{"formula": "InBiO2", "sg": "P63/mmc", "xc": "rev-vdW-DF2", "formation enthalpy [eV per atom]": -1.35}
{"formula": "CdAgKSeS", "sg": "P-1, #2", "xc": "PET-MAD-S 1.6 (machine-learned potential)", "formation enthalpy [eV per atom]": -0.82}